DFT results

1. YHfZrPt2AuSb4 (space group I212121, no. 24): HSE06 calculated least direct gap 0.95 eV, calculated band gap with spin-orbit coupling 0.70 eV
2. NaV2Co2Sb3 (space group P3m1, no. 156): HSE06 calculated least direct gap 0.45 eV
3. BNSe (space group P21, no. 4): HSE06 calculated least direct gap 1.99 eV
4. ThMo6Se2S6 (space group R-3, no. 148): HSE06 calculated least direct gap 1.50 eV